First-principles data

Within PBEsol, Ru2PtPdSi8 (space group R3m) (at 6 GPa) is found to have a lattice constant a of 3.841 Å, a lattice constant c of 41.67 Å, a density of 6.816 g/cm³, a mean distance to the nearest neighbour of 2.402 Å and a mean distance from the Pt site to its 8 nearest neighbours of 2.468 Å. Within PBEsol, In3GaN4 (space group C2/m) (-0.8% biaxial strain in the (001) plane) is found to have a lattice constant a of 10.10 Å, a lattice constant b of 4.546 Å, a lattice constant c of 9.120 Å, a density of 8.335 g/cm³, a mean distance to the nearest neighbour of 2.195 Å and a shortest distance from Ga to its first shell of neighbours of 2.128 Å. Within PBEsol, TiSiO₄ (space group P2, No. 3) (under uniaxial strain of -1.5% in the [001] direction) is found to have a lattice constant a of 5.808 Å, a lattice constant b of 5.350 Å, a lattice constant c of 9.093 Å, a density of 2.468 g/cm³, a mean distance to the nearest neighbour of 1.674 Å and a shortest distance from O to its first shell of neighbours of 1.625 Å. Within PBE, HfZrSnS₆ (space group P3m1, No. 156) (under an applied pressure of 8 GPa) is found to have a lattice constant a of 4.382 Å, a lattice constant c of 10.73 Å, a density of 5.406 g/cm³, a mean distance to the nearest neighbour of 2.580 Å, a shortest distance from Sn to its first shell of neighbours of 2.757 Å and a longest distance from Sn to its first shell of neighbours of 2.781 Å. Within PBE+D3(BJ), Bi₆Te₅Se (space group P3m1, No. 156) is found to have a lattice constant a of 4.388 Å, a lattice constant c of 23.64 Å, a density of 8.300 g/cm³, a mean distance to the nearest neighbour of 3.082 Å, a shortest distance from Bi to its first shell of neighbours of 3.051 Å and a longest distance from Bi to its first shell of neighbours of 3.247 Å. Within PBEsol, TaCr₃VN₅ (space group Cm, No. 8) (under uniaxial strain of +1.2% in the [010] direction) is found to have a lattice constant a of 11.55 Å, a lattice constant b of 2.777 Å, a lattice constant c of 5.409 Å, a density of 8.801 g/cm³, a mean distance to the nearest neighbour of 2.001 Å and a shortest distance from Ta to its first shell of neighbours of 2.080 Å. Within PBE, zincblende BP (under uniaxial strain of +3% in the [111] direction) is found to have a lattice constant a of 4.587 Å, a density of 2.877 g/cm³, a mean distance to the nearest neighbour of 1.976 Å, a shortest distance from B to its first shell of neighbours of 1.976 Å, a longest distance from B to its first shell of neighbours of 2.018 Å and a mean transverse strain of -0.230 %. When unstrained BP (diamond-like, F-43m) is measured, the density is 2.966 g/cm³. When unstrained BP (sphalerite, F-43m) is measured, a = 4.538 Å (298 K, low-temperature form). Fe₇Pd (space group Cmmm, No. 65) (under uniaxial strain of +1% in the [100] direction) was studied in PBE, where its lattice constant a equals 2.935 Å, its lattice constant b equals 4.148 Å, its lattice constant c equals 16.17 Å, its density equals 8.391 g/cm³, its mean distance to the nearest neighbour equals 2.462 Å and its shortest distance from Pd to its first shell of neighbours equals 2.541 Å. Co₂Ir (space group I4/mmm, No. 139) (under an applied pressure of 10 GPa) was studied in PBEsol, where its lattice constant a equals 2.576 Å, its lattice constant c equals 10.27 Å, its density equals 15.11 g/cm³, its mean distance to the nearest neighbour equals 2.461 Å, its shortest distance from Ir to its first shell of neighbours equals 2.540 Å and its longest distance from Ir to its first shell of neighbours equals 2.576 Å. Within PBE, Tb₂Cr₃Ru (space group Ama2, No. 40) is found to have a lattice constant a of 9.091 Å, a lattice constant b of 9.311 Å and a lattice constant c of 5.045 Å. Within r2SCAN, Ba₃SrMo₄O₁₆ (space group P1, No. 1) (+1.5% (010) biaxial strain) is found to have a lattice constant a of 5.648 Å, a lattice constant b of 7.369 Å, a lattice constant c of 10.97 Å, a density of 4.780 g/cm³, a mean distance to the nearest neighbour of 1.925 Å and a shortest distance from Sr to its first shell of neighbours of 2.638 Å. Within r2SCAN, NaCl (under an applied pressure of 1 GPa) is found to have a lattice constant a of 5.525 Å, a density of 2.302 g/cm³, a mean distance to the nearest neighbour of 2.762 Å, a shortest distance from Na to its first shell of neighbours of 2.762 Å, a longest distance from Na to its first shell of neighbours of 2.762 Å and a change in volume of -3.248 %. As measured, NaCl (Fm-3m) at ambient pressure has a = 5.64 Å. As measured, NaCl (halite, Fm-3m) at ambient pressure has a density of 2.17 g/cm³ (298 K).